We ran HSE06 hybrid DFT on Sc-site Nb (7-fold site) in Sc4Ir3 [#166] (1/16 substitution) and found that its electronic density of states near the Fermi level (within about 0.4 eV) is 0.427 states/eV per atom.

When Pb-site Ge in Th5Pb3 [#193] (1/12 substitution) is calculated with HSE03, the electronic density of states near the Fermi level (within about 0.4 eV) is 0.618 states/eV per atom.

We ran DFT (PBEsol) on a neutral Pd vacancy in BaPdSb2 [P21/m] (32-atom cell) and found that its electronic density of states near the Fermi level (within about 0.4 eV) is 0.399 states/eV per atom.

When a neutral Ti monovacancy in HfTi2C [#65] (simulation box of 36 atoms) is calculated with DFT (PBEsol), the electronic density of states near the Fermi level (within about 0.4 eV) is 0.898 states/eV per atom.